Calculated properties

| Compound | Symmetry | System | Functional | Remark | Result |
|---|---|---|---|---|---|
| Si₄PN₃ | C2/m, monoclinic | - | hybrid DFT (HSE06) | - | ΔHf -0.45 eV per atom |
| intermetallic FeNiZn₂ | P4/mmm, tetragonal | - | DFT (r2SCAN) | - | DOS within ~0.2 eV of EF 0.428 states/eV per atom; mean Fermi velocity ⟨vF⟩ 4.932 10⁵ m/s; degree of spin polarisation around EF -33.16 %; largest local spin magnetic moment μ_spin 2.825 μB |
| AlB2-type chromium diboride | - | lutetium incorporated on the chromium sublattice (LuCr), 1 in 8 | DFT-PBEsol | doubtful | DOS within ~0.4 eV of EF 0.603 states/eV per atom; degree of spin polarisation around EF 31.73 %; net μ_spin per cell 5.748 μB; largest local spin magnetic moment μ_spin 1.077 μB |
| Ti₄CoGe₃ (titanium cobalt germanide) | I4/mcm, tetragonal | (101) facet, 4.4 Å film | hybrid DFT (HSE06) | - | DOS within ~0.2 eV of EF 0.437 states/eV per atom |
| intermetallic WAl | - | (001)-cut slab, about 12 Å thick ({100} on the underlying cubic axes) | optB88-vdW | - | work function 3.78 eV |
| NaLi₂CrO₄ (sodium lithium chromium oxide) | I-42m, tetragonal | strontium incorporated on the sodium sublattice (SrNa), 1 in 4 | TASK | - | theoretical widest band gap in the vicinity of the Fermi level 2.571 eV; theoretical occupied-unoccupied gap 0.000 eV |
| CoAg3C6N6 | P-31m | neutral Ag vacancy, 32-atom cell | DFT (r2SCAN) | - | mean radial displacement of the defect's first coordination shell (positive outward) -0.053 Å; maximum host-atom displacement 0.734 Å |
| RbTlS | C2/m | (110) surface, 4.2 Å film | hybrid DFT (HSE06) | - | electron affinity χ 1.88 eV |
| FeCo3Si2 | C2/m | - | DFT-PBEsol | - | magnetic moment 0.69 μB per atom |
| intermetallic Hf₄Fe | I4/m, tetragonal | - | DFT (LDA) | doubtful: it includes the strain energy of another functional's geometry | ΔHf -0.09 eV per atom |
| NiTa₂O₆ (nickel tantalate) | P4₂/mnm, tetragonal | calcium incorporated on the tantalum sublattice (CaTa), 1 in 8 | r2SCAN-L | doubtful: it includes the strain energy of another functional's geometry | ΔE_sub 5.16 eV |
| In₂Ga₂Al₃N₇ (indium gallium aluminum nitride) | R3m, rhombohedral | silicon incorporated on the aluminum sublattice (SiAl) (site 2 of 3), 11.1% Si | DFT (LDA) | - | theoretical widest band gap in the vicinity of the Fermi level 0.601 eV; theoretical occupied-unoccupied gap 0.000 eV |
| Ti₃Ta₃V₂C₄ (titanium tantalum vanadium carbide) | P3m1, trigonal | hafnium incorporated on the tantalum sublattice (Hf_Ta) (site 2 of 3), 1 in 12 | r2SCAN+rVV10 | doubtful | net μ_spin per cell 14.8 μB |
| intermetallic PdAg₃ | P6₃/mmc, hexagonal | (0001) facet, 11.6 Å film | hybrid DFT (HSE06) | doubtful: it includes the strain energy of another functional's geometry | surface energy per unit area 0.85 J m-2 |
| intermetallic Y₃Cu₂Ga₉ | C2/m, monoclinic | aluminum incorporated on the gallium sublattice (AlGa) (6-fold site), 1 in 18 | DFT-PBEsol | - | ΔE_sub 0.03 eV |
| intermetallic MgLaPd₂Al | P4/nmm, tetragonal | - | SevenNet-0 (machine-learned potential) | - | softest optical mode frequency at q = 0 (negative if unstable) 35.02 cm-1 |